First-principles data

Formula; Symmetry; Method; Calculated bandgap energy [eV]
MgZn2Se2Te; Cm, no. 8; evGW0@r²SCAN; 3.00